{"formula": "FeGa", "sg": "Cmcm, orthorhombic", "xc": "PBEsol", "remark": "not the ground state", "ΔE_f [eV atom⁻¹]": -0.03}
{"formula": "ZrPt3Si2", "sg": "P6/mmm, hexagonal", "xc": "PET-OMat-S (machine-learned potential)", "ΔE_f [eV atom⁻¹]": -0.63}
{"formula": "LiSrIrH6", "sg": "F-43m, cubic", "xc": "PBEsol", "ΔE_f [eV atom⁻¹]": -0.59}
{"formula": "Y3ScHf4Ag4", "sg": "Cm", "xc": "r2SCAN+SOC", "remark": "doubtful: it includes the strain energy of another functional's geometry", "ΔE_f [eV atom⁻¹]": -0.11}
{"formula": "BaSrAu2Ga2Sn4", "sg": "Amm2", "xc": "rMS-RPBEl", "remark": "doubtful: it includes the strain energy of another functional's geometry", "ΔE_f [eV atom⁻¹]": -0.58}
{"formula": "Cs2CaZn2Se3S", "sg": "Cm, monoclinic", "xc": "r2SCAN", "ΔE_f [eV atom⁻¹]": -1.42}
{"formula": "ordered CsRb0.5K0.5S", "sg": "P-4m2, tetragonal", "xc": "SCAN+rVV10", "ΔE_f [eV atom⁻¹]": -1.24}
{"formula": "BiInSb2Te6", "sg": "Cm, monoclinic", "xc": "rVV10", "ΔE_f [eV atom⁻¹]": -0.17}